First-principles data

crystal & symmetry & system & theory & remark & result \\
\hline
Mo5Si3 & C2/c & Li substituting for Si (next to 8 Mo and 2 Si), 1 in 12 & r2SCAN & - & DOS near E$_{F}$ (about ±0.4 eV) 0.581 states/eV per atom \\
Ti$_{5}$Se$_{4}$ & I4/m, tetragonal & substitutional lithium impurity at the titanium site (12-fold site), sublattice concentration 1/15 & r2SCAN & - & DOS near E$_{F}$ (about ±0.4 eV) 0.697 states/eV per atom \\
FePtNi$_{3}$ & Cm, monoclinic & - & r2SCAN & - & DOS near E$_{F}$ (about ±0.4 eV) 0.943 states/eV per atom; near-E$_{F}$ spin polarization -67.76 %; max. atomic spin moment m$_{s}$ 2.986 μ_B \\
TaIrSi & Pnma, orthorhombic & substitutional cadmium impurity at the tantalum site, sublattice concentration 1/8 & r²SCAN+rVV10 & - & DOS near E$_{F}$ (about ±0.4 eV) 0.340 states/eV per atom \\
NbCo$_{3}$ & P3m1, trigonal & neutral missing cobalt atom (site 5 of 5), cell size N$_{atoms}$ = 36 & r2SCAN & not the ground state & DOS near E$_{F}$ (about ±0.4 eV) 1.119 states/eV per atom; near-E$_{F}$ spin polarization -29.81 %; M$_{tot}$ per cell 41.47 μ_B; max. atomic spin moment m$_{s}$ 1.810 μ_B \\
Cu2In3 & P-3m1 & Sn substituting for In (11-fold site), 1 in 18 & r²SCAN+D3(BJ) & - & DOS near E$_{F}$ (about ±0.4 eV) 0.322 states/eV per atom \\
TiCuAl & P$\bar{6}$m2, hexagonal & neutral copper antisite on the aluminum site, cell size N$_{atoms}$ = 36 & PBEsol & - & DOS near E$_{F}$ (about ±0.4 eV) 0.810 states/eV per atom \\
B11 TiAg & P4/nmm, tetragonal & substitutional nickel impurity at the silver site, 25% Ni doping & LDA & - & DOS near E$_{F}$ (about ±0.4 eV) 0.606 states/eV per atom \\